Simulation summary

crystal	system	method	remark	result
a-In–Ga–Zn–O with cation ratio In:Ga:Zn = 1:4:1	O atom (bonded to 2 In and 2 Ga; 2.81 Å from the defect) at an O vacancy holding one H (charge -1; as H on metal; the missing O was bonded to 1 In, 2 Ga and 1 Zn; nearest metals Zn at 2.1 Å, In at 2.2 Å, Ga at 2.2 Å, Ga at 2.8 Å and Zn at 3.1 Å)	LAK on r2SCAN geometries	such values missed their lab check; a learned potential made the glass; it may ionize in a larger cell; metals trap two of the electrons, and in HSE06 such forms are almost never as stable as charge +1	C_Q (e²qQ/h) of ¹⁷O -2.20 MHz
a-In–Ga–Zn–O with cation ratio In:Ga:Zn = 2:1:3	O atom (bonded to 2 Ga and 1 Zn; to 2 Ga and 2 Zn without the defect; 2.57 Å from the defect) at an O vacancy (charge 0; the missing O was bonded to 1 In, 1 Ga and 2 Zn; nearest metals Zn at 1.6 Å, Zn at 1.6 Å, In at 2.0 Å, Ga at 2.3 Å and Zn at 3.3 Å)	r2SCAN	such values missed their lab check; a learned potential made the glass	C_Q (e²qQ/h) of ¹⁷O 5.15 MHz; quadrupolar asymmetry parameter η_Q 0.56
amorphous In-Ga-Zn oxide (In:Ga:Zn = 3:1:2)	O atom (bonded to 3 In and 1 Ga; 3.08 Å from the defect) at an O vacancy holding two H (charge +2; as one H on metal and a hydroxyl; the missing O was bonded to 1 In and 2 Zn; nearest metals Zn at 1.9 Å, Zn at 2.0 Å, In at 2.1 Å, In at 3.3 Å and Ga at 3.4 Å)	HSE06 on r2SCAN geometries	such values missed their lab check; a learned potential made the glass	C_Q (e²qQ/h) of ¹⁷O 3.57 MHz
amorphous indium-zinc oxide (5:1 In:Zn)	O atom (bonded to 3 In and 1 Zn; 3.13 Å from the defect) at an O vacancy holding two H (charge +2; as one H on metal and a hydroxyl; the missing O was bonded to 3 In; nearest metals In at 1.9 Å, In at 2.2 Å, In at 2.7 Å, In at 3.1 Å and In at 3.3 Å)	LAK on r2SCAN geometries	such values missed their lab check; a learned potential made the glass	C_Q (e²qQ/h) of ¹⁷O -2.65 MHz
amorphous indium-zinc oxide (1:3 In:Zn)	O atom (bonded to 1 In and 3 Zn; 2.59 Å from the defect) at two interstitial H from a split H2 (charge 0; as one H on metal and a hydroxyl; the metals nearest to either H are Zn at 1.6 Å, Zn at 1.7 Å, Zn at 2.5 Å, Zn at 2.5 Å and In at 2.7 Å)	LAK on r2SCAN geometries	such values missed their lab check; a learned potential made the glass; includes a lasting rearrangement of the glass	C_Q (e²qQ/h) of ¹⁷O 2.22 MHz
amorphous In-Ga-Zn oxide (In:Ga:Zn = 2:1:2)	O atom (bonded to 1 In and 3 Zn at 1.93 to 2.21 Å), defect-free, quenched sample 5	r2SCAN	such values missed their lab check; a learned potential made the glass	C_Q (e²qQ/h) of ¹⁷O 1.70 MHz; quadrupolar asymmetry parameter η_Q 0.76
amorphous In2O3	O atom (bonded to 3 In; 3.17 Å from the defect) at interstitial H (charge -1; as a hydroxyl; nearest metals In at 2.6 Å, In at 2.7 Å, In at 2.7 Å, In at 2.9 Å and In at 2.9 Å)	LAK on r2SCAN geometries	such values missed their lab check; a learned potential made the glass; metals trap two of the electrons, and in HSE06 such forms are almost never as stable as charge +1; includes a lasting rearrangement of the glass	C_Q (e²qQ/h) of ¹⁷O 3.87 MHz
amorphous Ga2O3	O atom (bonded to 3 Ga; 2.65 Å from the defect) at interstitial H (charge -1; as H on metal; nearest metals Ga at 1.6 Å, Ga at 2.5 Å, Ga at 3.0 Å, Ga at 3.2 Å and Ga at 3.3 Å)	HSE06 on r2SCAN geometries	such values missed their lab check; a learned potential made the glass; usually not the lowest form at this charge; includes a lasting rearrangement of the glass	C_Q (e²qQ/h) of ¹⁷O 5.08 MHz
amorphous In-Ga oxide (In:Ga = 2:1)	O atom (bonded to 3 In; 3.89 Å from the defect) at interstitial H (charge -1; as a hydroxyl; nearest metals In at 2.8 Å, In at 2.8 Å, In at 3.0 Å, In at 3.0 Å and In at 3.2 Å)	LAK on r2SCAN geometries	such values missed their lab check; a learned potential made the glass; metals trap two of the electrons, and in HSE06 such forms are almost never as stable as charge +1; includes a lasting rearrangement of the glass	C_Q (e²qQ/h) of ¹⁷O 4.86 MHz
a-In–Ga–Zn–O with cation ratio In:Ga:Zn = 1:3:6	O atom (bonded to 2 In and 2 Zn; 3.31 Å from the defect) at an O vacancy (charge +2; the missing O was bonded to 2 Ga and 1 Zn; nearest metals Ga at 1.8 Å, Zn at 1.9 Å, Ga at 2.7 Å, In at 3.1 Å and Zn at 3.1 Å)	LAK on r2SCAN geometries	such values missed their lab check; a learned potential made the glass	C_Q (e²qQ/h) of ¹⁷O 3.29 MHz
a-In–Ga–Zn–O with cation ratio In:Ga:Zn = 4:1:1	O atom (bonded to 3 In and 1 Zn; 2.67 Å from the defect) at an O vacancy (charge +2; the missing O was bonded to 4 In; nearest metals In at 2.2 Å, In at 2.5 Å, In at 2.5 Å, In at 2.6 Å and In at 3.1 Å)	r2SCAN	such values missed their lab check; a learned potential made the glass	C_Q (e²qQ/h) of ¹⁷O -2.16 MHz; quadrupolar asymmetry parameter η_Q 0.49
amorphous gallium-zinc oxide (1:5 Ga:Zn)	O atom (bonded to 4 Zn; 3.96 Å from the defect) at an O vacancy holding one H (charge +1; as H on metal; the missing O was bonded to 4 Zn; nearest metals Zn at 1.6 Å, Zn at 2.0 Å, Zn at 2.1 Å, Zn at 2.9 Å and Zn at 3.5 Å)	r2SCAN	such values missed their lab check; a learned potential made the glass	C_Q (e²qQ/h) of ¹⁷O -2.41 MHz; quadrupolar asymmetry parameter η_Q 0.73